Crystal  Space group  Case  Functional  Result
1T-vanadium diselenide  -  antimony dopant on a vanadium site, sublattice concentration 1/9  rVV10  average DOS within approximately ±0.4 eV of the Fermi level 0.665 states/eV per atom; spin polarization around the Fermi energy 16.56 %; total spin magnetic moment of the cell 1.748 μB; largest single-site spin moment (m$_{max}$) 0.920 μB
AgCuO2  P63/mmc  -  r2SCAN  average DOS within approximately ±0.4 eV of the Fermi level 0.209 states/eV per atom; spin polarization around the Fermi energy 43.85 %; largest single-site spin moment (m$_{max}$) 0.979 μB